Simulation summary

hybrid DFT (HSE06) predicts that the (Ti_Al + H_i) complex in wurtzite AlN in #186 (total spin moment of 0 μB in the +2 charge state and 1 μB in the +1 charge state, with a metastable structure in the +1 charge state) (remark: one charge is never the lowest (negative U); the pair isn't bound at some charges; such values missed their lab check) has an emission FWHM at 0 K for electron capture in charge state +2 of 0.60 eV and a luminescence band width at 0 K for capture of a hole by the defect with charge +1 of 0.60 eV.